α-La(20-23) surface by r2SCAN+rVV10 -> surface energy 0.93 J/m²
SrGa2(10-12) surface in P6/mmm by r2SCAN -> surface energy 1.00 J/m²